formula, system, method, remark, smallest Ti-Ru spacing around the Ti solute [Å], smallest Ti-Ni spacing around the Ti solute [Å], smallest Ti-Al spacing around the Ti solute [Å], Bader partial charge of the Ti impurity atom [e], μ_Hirshfeld(Ti solute) [μ_B], Voronoi cell volume of the Ti solute [Å^3]
atom of titanium replacing nickel at the coincidence interface joining the (110) face of NiAl to the (0001) face of ruthenium, "ground-state site, 1 solute atom / 0.93 nm², 8:15 surface-cell match, in-plane rotation 30°, strain in Ru -0.2% and -2.2%", r2SCAN meta-GGA, "an idealized interface, with no sites tried inside the Ru", 2.22, 2.59, 2.71, 1.22, 0.00, 14.5